Calculated properties

crystal  symmetry  system  theory  result
titanite-type CaGe2O5  C2/c, monoclinic  antisite Ca on the Ge sublattice, 4a position (0, 0, 0), optimal growth conditions for forming this defect  r2SCAN with HSE06 band edges  charge-state -1 formation energy (EF at the VB maximum) 6.13 eV; charge-state -2 formation energy (EF at the VB maximum) 8.13 eV
anatase (titanium(IV) oxide)  -  Al incorporated on the Ti sublattice  r2SCAN with HSE06 band edges  no. of unpaired electrons for defect charge +3 0.00; no. of unpaired electrons for defect charge +2 1; no. of unpaired electrons for defect charge +1 0.00; no. of unpaired electrons for defect charge -1 0.00
ZrOS (zirconium oxide sulfide)  P2_13, cubic  native S interstitial, optimal growth conditions for forming the defect  r2SCAN with HSE06 band edges  charge-state +2 formation energy (EF at the VB maximum) 2.15 eV; charge-state +1 formation energy (EF at the VB maximum) 2.99 eV; charge-state 0 formation energy (EF at the VB maximum) 3.57 eV; charge-state -1 formation energy (EF at the VB maximum) 7.14 eV; charge-state -2 formation energy (EF at the VB maximum) 9.37 eV
CuInxAl1−xTe2 (x = 0.5)  I-42d, tetragonal  configurationally random alloy  HSE06  computed VBM–CBM gap 1.6 eV